Simulation summary

CdSnSb2 in I-42d, (114) face
functional: r²SCAN+rVV10
surface energy per unit area: 0.63 J/m²

Cu16Hg7IrSi8Te24S8 in Cm
functional: r²SCAN+rVV10
maximum atomic magnetic moment μ_max: 0.38 Bohr magnetons
Js: 0.00 T
energy of the lowest non-ferromagnetic order relative to the ferromagnetic state: -8 meV per magnetic atom

Hf2AsTe2 in R-3m
functional: r²SCAN+rVV10
weighted surface energy γ̄ (Wulff shape): 0.39 J/m²
dominant facet family's share of the equilibrium crystal shape (ECS) area: 66 %
flatness of the Wulff polyhedron: 4.11
elongation of the Wulff shape: 1
Wulff crystal sphericity: 0.66
nanoparticle formation energy (size 5 nm): -0.951 eV atom⁻¹

GaSiO3 in P-31m
functional: r²SCAN+rVV10
ΔEf: -2.50 eV atom⁻¹